[r2SCAN+rVV10] NaAuSiH6 [P1]: electron effective mass at 24° from [10−1] = 0.24 mₑ, electron effective mass at 4° from [1−11] = 1.3 mₑ, me* at 20° from the (010) plane normal = 1.4 mₑ